First-principles data

PdS₂Ti in P3m1 by r²SCAN+rVV10 -> formation enthalpy -1.0 eV atom⁻¹
N₃Nd₃OSr in P4/mmm, temperature: 600, doping: 20 by scattering in proportion to the density of states in r²SCAN with spin-orbit coupling -> Seebeck coefficient at 600 K and an electron concentration of 10²⁰ cm⁻³ with a scattering rate proportional to the density of states -30 μV/K, p-type Seebeck coefficient S (10²⁰ cm⁻³, 600 K, DOS-proportional scattering) 89 μV/K
As₂F₈Hg₃O₂ in P-1 by r²SCAN+rVV10 -> cell volume per atom 15 Å3/atom
Br₈Ga₂Mg in I-4m2 by r²SCAN+rVV10 -> cell volume per atom 32 Å3/atom
Au₄HfLu in P4/mmm by DFT-PBEsol -> logarithmically averaged phonon energy ħω_log 9.6 meV, λep⟨(ħω)²⟩ 23 meV²
λ-BO₃Pr by DFT (r2SCAN) -> theoretical density 5.51 g cm⁻³, formation energy ΔEcp relative to the most competing phases -94 meV/atom
AuCd₂Se₄Y in P-3m1 by DFT (r2SCAN) -> magnetic moment per atom 0.0 μB/atom
Cd₂PdPt in P4/mmm by DFT-PBEsol -> bulk resistivity at room temperature 3 μΩ cm